First-principles data

When ordered InP0.5Sb0.5 in Cm is calculated with vdW-DF-cx, the formation energy from the elements is -0.09 eV atom⁻¹.